Simulation summary

Within HSE06 hybrid DFT, the (100) surface of NbNiSi2 [P4/nmm] (8.9 Å film) is found to have a computed band gap of 0.00 eV.